PtSTe in F-43m by DFT (PBEsol) => K0 46 GPa
Ti2SnO6 in C2, under biaxial strain of +2% in the (001) plane by DFT (PBEsol) => theoretical bandgap energy 3.61 eV